Computed values

## AgBiSb$_{2}$Te$_{4}$ in I4/mmm, no. 139
BLYP results
remark: doubtful: it includes the strain energy of another functional's geometry
ΔH$_{mix}$ relative to AgSb$_{3}$Te$_{4}$ (I4/mmm) and AgBi$_{3}$Te$_{4}$ (I4/mmm): -1.243 meV atom⁻¹